r2SCAN+rVV10 gives vacancy-compensated Ba-doped ZrO2 (monoclinic, P21/c) with 6.25% Ba on cation sites and 3.12% vacancies on O sites (clamped to the polar phase's (001) plane at +2% biaxial strain, in its own lowest orientation, one quasi-random Zr30Ba2O62 cell) (remark: not checked against measurements) a mean static permittivity (at fixed strain) of 19.9, a static permittivity normal to the film (at fixed strain, with its long axis in the film's plane and its twofold axis in the film's plane) of 22.0, a mean optical permittivity of 4.80, a lowest principal static permittivity (at fixed strain) of 17.0, a middle principal static permittivity (at fixed strain) of 20.6 and a highest principal static permittivity (at fixed strain) of 22.2.
r2SCAN+rVV10//rev-vdW-DF2 predicts that SiHI3 adsorbed on the TiSi2 (131) facet terminated by silicon and titanium (C54 structure, a axis shortest, c axis longest) (remark: the same calculation in rev-vdW-DF2 missed its lab check on binding energies; an adsorbate has partly split; some starts fell apart, so it may be short-lived) has a harmonic free energy of adsorption at 10 Pa (200 °C) of -1.21 eV, a harmonic free energy of adsorption at 10 Pa (300 °C) of -0.96 eV and a harmonic free energy of adsorption at 10 Pa (400 °C) of -0.70 eV.
ωB97M-V/SMD//B3LYP-D4 gives the intermediate in the aqueous oxidation of the Si-H bond of Si(OSiH3)3-H (a cluster model of silicon's native oxide) by peracetic acid (3 further explicit waters, etchant at 1 mol/L, multistep oxidation; at this point: adduct) a Si-H Wiberg bond order (bond to the leaving group) of 0.80, an intrinsic atomic orbital charge on the central Si of 1.60 e and an intrinsic atomic orbital charge on the leaving H of -0.22 e.
DFT (PBEsol) gives WSi2 (space group I4/mmm) (C11b structure, in shear on (001) along [110], other stresses relaxed) a true shear stress (at 1.4% shear strain) of 2.96 GPa, a true shear stress (at 3.5% shear strain) of 7.39 GPa, a true shear stress (at 7% shear strain) of 14.4 GPa, a true shear stress (at 10.5% shear strain) of 20.7 GPa, a true shear stress (at 14% shear strain) of 26.4 GPa and a true shear stress (at 17.5% shear strain) of 31.2 GPa.
HSE06 + transition-state theory with a kT/h prefactor predicts that an O vacancy near the interface of Al2O3 on Ge(001) (0.4 Å into the amorphous Al2O3 from interface 1, the upper (001) face of Ge against Al2O3, total charge +1, reaction: H in the O vacancy → the vacancy + H on a nearby anion) (remark: one path at one site in one model; an end point may not be fully relaxed; may include a change elsewhere in the stack; more than one step, with one saddle converged; not checked against measurements) has a log10 of the zero-point-corrected forward rate per second (at 125 °C) of -5.9 and a log10 of the zero-point-corrected forward rate per second (at 400 °C) of 2.0.
r2SCAN+rVV10 gives one Ir atom on freestanding single-layer h-BN with an isolated N monovacancy (where it lands from below) (remark: this method missed its lab check) a height above the sheet's mid-plane of -1.45 Å.
PBEsol ΔSCF on r2SCAN+rVV10 geometries predicts that a Cl atom (bonded to Al of the surface; accepting an H bond from F) of reacted HCl (split into Cl (on Al) and H (on F)) on AlN(0001) surface with three F atoms per four surface Al atoms (coverage 1.00 per nm²) (remark: its lab check passed, but had no case like this; the slab has an unscreened polarization field; the slab's own field lowers the top's lines by roughly 0.55 eV against the substrate's; other products may be lower) has a core-level Cl 2p3/2 binding energy (from the vacuum level of the adsorbate-free surface, calibrated to one measured line) of 205.66 eV.
ωB97X-D3(BJ) gives gaseous SiH(SiH3)2⁻ (singlet, anion of: hydridobis(silyl)silicon) a Hirshfeld charge on the central Si atom of -0.32 e, a Hirshfeld charge on the lone H on the central Si of -0.12 e and a Hirshfeld charge on each silyl ligand of -0.28 e.
HSE06 hybrid DFT gives an interstitial zinc atom (Zn_i) in molybdenite (MoS2) (space group P6_3/mmc, No. 194) (remark: a lower state may be missing; this method missed its lab check) a transition level above valence band (+2/+1) of 0.58 eV, a transition level below conduction band (+2/+1) of 0.87 eV, a transition level above valence band (+1/0) of 0.90 eV and a transition level below conduction band (+1/0) of 0.55 eV.
DFT (PBEsol) predicts that Ni5Al3 (space group Cmmm) (with the a axis shorter than b) has a lattice constant a of 6.5769 Å, a lattice constant b of 7.3931 Å and a lattice constant c of 3.7206 Å.
r2SCAN meta-GGA predicts that an O atom (bonded to 2 In and 1 Zn; 2.94 Å from the defect) at an O vacancy holding two H (charge +2; as one H on metal and a hydroxyl; the missing O was bonded to 2 In, 1 Ga and 1 Zn; nearest metals Zn at 2.0 Å, Ga at 2.1 Å, In at 2.6 Å, In at 2.7 Å and Ga at 3.3 Å) in InGaZnO4 (amorphous, low density, 4.75 g/cm³) (remark: not checked against measurements; a learned potential made the glass; without the cell's charged background, about 0.2 eV higher per unit of positive charge; with the core hole its sign may differ) has an initial-state O 1s binding-energy shift (relative to its element's mean in the defect-free film) of 0.78 eV and an initial-state O 1s binding-energy shift (relative to the same atom without the defect) of 0.81 eV.
scalar-relativistic ωB97M-V predicts that a two-atom system of uncharged Sr and Pt in free space (lowest electronic state found, relative to the separate atoms) (remark: not checked against measurements) has an interaction energy (0.8 Å apart) of 640.9 eV, an interaction energy (0.9 Å apart) of 388.7 eV and an interaction energy (1 Å apart) of 238.0 eV.
PBEsol ΔSCF on r2SCAN+rVV10 geometries gives a surface O atom (bonded to 2 Hf, and to Hf of the adsorbate; 0.1 Å above the adsorbate-free surface's top heavy atom) beside intact adsorbed Hf(NEtMe)4 on pristine (-111) facet of m-HfO2 (coverage 0.76 per nm²) (remark: its lab check passed, but had no case like this) a core-level O 1s binding energy (from the vacuum level of the adsorbate-free surface, calibrated to one measured line) of 535.00 eV and a core-level O 1s binding-energy shift (relative to the substrate's own line) of -0.65 eV.
r2SCAN+rVV10 with HSE06 band edges gives a phosphorus-on-germanium substitution (PGe) in α-GeSe (with the pure elements as reservoirs) (remark: not checked against measurements) a formation energy with Fermi level in mid gap of 1.13 eV and a most stable charge with Fermi level in mid gap of 1 e.
r2SCAN meta-GGA predicts that the 14 O atoms (those within 4 Å of the defect) at an O vacancy (charge 0; the missing O was bonded to 1 Ga and 2 Zn; nearest metals Ga at 1.5 Å, Zn at 1.6 Å, Zn at 2.0 Å, Ga at 3.1 Å and Zn at 3.6 Å) in amorphous Ga-Zn oxide (Ga:Zn = 1:2) (remark: not checked against measurements; a learned potential made the glass) has a mean initial-state O 1s binding-energy shift (relative to the same atoms without the defect) of 0.00 eV.
RPBE//rev-vdW-DF2 predicts that the surface reaction CH2CH2OH* + O* ⟶ CHCH2OH* + OH* on the Ru(0001) slab has an activation barrier from the separately adsorbed reactants of 1.42 eV.
transition-state theory on r2SCAN+rVV10 (no better than guessing on published processes) predicts that the initial uptake of MoCl5 after the inhibitor trimethoxy(phenyl)silane (100 Pa; a layer with a one-molecule gap in each cell wherever it stays) on bare W(110) versus amorphous Si3N4 with 4.3 NH2 and 4.3 NH per nm² (precursor at 10 Pa) (remark: this method missed its lab check on sticking probabilities; first steps on ideal surfaces, not a film's selectivity; one patch of a glass that a learned potential made; the slab has a lower form; this approach missed its lab check on selectivity; uptake on Si3N4 may be too high; uptake on W(110) may be too high) has a log10 of the uptake rate on W(110) over that on Si3N4 (250 °C) of 0.0, a log10 of the uptake rate on W(110) over that on Si3N4 (400 °C) of 0.1 and a log10 of the uptake rate on W(110) over that on Si3N4 (550 °C) of 0.5.
r2SCAN meta-GGA predicts that a Ga atom (bonded to 4 O; 3.35 Å from the defect) at an O vacancy holding one H (charge -1; as H on metal; the missing O was bonded to 3 In and 1 Ga; nearest metals Ga at 1.6 Å, In at 2.2 Å, In at 2.4 Å, In at 2.5 Å and Ga at 3.4 Å) in In-Ga-Zn oxide (amorphous, 2:1:2 metal atomic ratio) (remark: not checked against measurements; a learned potential made the glass; it may ionize in a larger cell; metals trap two of the electrons, and in HSE06 such forms are almost never as stable as charge +1; includes a lasting rearrangement of the glass; without the cell's charged background, about 0.2 eV higher per unit of positive charge; with the core hole its sign may differ) has an initial-state Ga 1s binding-energy shift (relative to its element's mean in the defect-free film) of 0.27 eV and an initial-state Ga 1s binding-energy shift (relative to the same atom without the defect) of 0.19 eV.
scalar-relativistic Hartree-Fock gives a two-atom system of uncharged He and Rh in free space (lowest electronic state found, classical scattering by the repulsive part of the potential, by centre-of-mass energy) (remark: not checked against measurements) a momentum-transfer cross section (at 100 eV) of 1.53 Å², a momentum-transfer cross section (at 300 eV) of 0.793 Å², a momentum-transfer cross section (at 1000 eV) of 0.334 Å² and a momentum-transfer cross section (at 3000 eV) of 0.119 Å².
rev-vdW-DF2 predicts that the Si adatom on Pd(100) (1.6 Si atoms/nm², most stable site) has a height of Si above the clean surface's top atoms of 0.89 Å, a distance from Si to the nearest Pd of 2.27 Å and a Bader charge of Si of 1.12 e.
r2SCAN+rVV10//rev-vdW-DF2 predicts that CH3NCH2CH* → CH3N* + CH2CH* on Ni/Si-terminated NiSi(111) (remark: not checked against measurements) has a reaction energy (each species adsorbed separately) of -0.70 eV.
PBEsol ΔSCF on r2SCAN+rVV10 geometries gives a surface Al atom (bonded to 3 O, and to O of the adsorbate; 0.4 Å above the adsorbate-free surface's top heavy atom) beside reacted HCOOH (split into CHO2 (on Al) and H (on O)) on bare α-Al2O3(0001) (coverage 0.73 per nm²) (remark: other products may be lower) a core-level Al 2p3/2 binding-energy shift (relative to the substrate's own line) of -0.46 eV.
r2SCAN+rVV10 predicts that a surface Si atom (bonded to 3 N, and to O of the adsorbate; 0.2 Å below the adsorbate-free surface's top heavy atom) beside reacted acetic acid (split into C2H3O (on N and Si) and OH (on Si)) on bare (0001)-oriented β-Si3N4 surface (coverage 0.67 per nm²) (remark: the surface is metastable, as it has a lower form; other products may be lower) has a shortest bond length Si-N of 1.72 Å, a longest bond length Si-N of 1.81 Å and a bond length Si-O (to the adsorbate) of 1.60 Å.
ωB97M-V//ωB97X-D3(BJ) predicts that the gas-phase dissociative ionization e⁻ + SiCl(OMe)2 → Si(OMe)2 + Cl⁺ + 2 e⁻ (remark: not checked against measurements) has a thermochemical threshold energy at 0 K of 15.58 eV.
CCSD(T)//ωB97X-D3(BJ) gives the CF3CH2CF2 + F⁻ channel of DEA to gaseous CF3CH2CF3 (parent molecule: 1,1,1,3,3,3-hexafluoropropane) (remark: not checked against measurements) a thermochemical threshold energy at 0 K of 2.03 eV.
ωB97M-V//ωB97X-D3(BJ) gives the gas-phase dissociation Mo(CO)4(SMe2) → Mo(CO)4 + Me2S (remark: not checked against measurements) a bond dissociation energy at 0 K of 1.36 eV.
DFT (PBEsol) gives a (401)-oriented surface of cubic NiAl (space group Pm-3m, No. 221) (unreconstructed, vicinal to Al-ended (100), lowest-energy edge termination in PBEsol at midway chemical potentials, whose least coordinated atom is Al with 8 neighbours, with 0.5 fewer Al atoms per period than the crystal and its terraces would have) (remark: not checked against measurements) a surface energy (chemical potentials midway between the pure elements' limits) of 2.12 J/m2.
RPBE gives S on the Co sublattice at the Σ3 (112)[1-10] symmetric tilt GB of CaF2-type CoSi2 (one solute atom per 1.04 nm²) (remark: not checked against measurements) a segregation energy from a substitutional site in bulk CoSi2 (negative if bound) (most stable site) of -0.51 eV.
harmonic transition-state theory on r2SCAN+rVV10//rev-vdW-DF2 gives *SiH2F → *SiH2 + *F on the Si/Ti-terminated Ti5Si3(0001) facet (remark: the same calculation in rev-vdW-DF2 missed its lab check on barriers; run without spin, with rev-vdW-DF2's change with spin added; the program warned about an electronic state; the barrier may be too low, as DFT didn't follow the whole path) a log10 of the forward rate constant in s⁻¹ (200 °C) of 7.8, a log10 of the forward rate constant in s⁻¹ (300 °C) of 8.7, a log10 of the forward rate constant in s⁻¹ (400 °C) of 9.4 and a log10 of the backward rate constant in s⁻¹ (300 °C, per site at unit coverages) of 1.9.
r2SCAN-D4/SMD//B3LYP-D4 with no outer waters gives the aqueous conversion of [Ti(HPO4)(OH)3(H2O)2]⁻ (distorted octahedral, singlet, ligand bound by 1 phosphoryl O, protonated at phosphoryl O) to [Ti(HPO4)(OH)3]⁻ (trigonal bipyramidal, singlet, ligand bound by 2 phosphoryl O, protonated at phosphoryl O) (balanced by liquid water; ligand, in any protonation state: phosphate) (remark: not checked against measurements) a standard Gibbs energy change at 25 °C of -6.0 kJ/mol.
r2SCAN meta-GGA gives Hf0.5Zr0.5O2 in the polar orthorhombic Pca2_1 structure with La replacing 6.25% of the cations and O vacancies on 1.56% (compensating) and 1.56% (uncompensated) of the O sites (stress-free, one quasi-random Hf15Zr15La2O62 cell, single domain, axis 1 the long one and 3 along the polarization as counted from fluorite) (remark: not checked against measurements) a piezoelectric constant e33 of -1.49 C/m², a piezoelectric constant e31 of -1.82 C/m², a piezoelectric constant e32 of -1.76 C/m², a piezoelectric constant e15 of -0.34 C/m² and a piezoelectric constant e24 of 0.58 C/m².
HSE06 hybrid DFT predicts that Cr on In's site in In3AlAs4 (space group P-43m) (an ordered alloy, with the pure elements as reservoirs) (remark: a hybrid suits this metal reservoir poorly; not checked against measurements) has a formation energy with Fermi level in mid gap of 1.10 eV, a most stable charge with Fermi level in mid gap of 0.00 e, a formation energy with Fermi level at valence band top (charge +1) of 1.06 eV, a formation energy with Fermi level at valence band top (charge 0) of 1.10 eV and a formation energy with Fermi level at valence band top (charge -1) of 1.64 eV.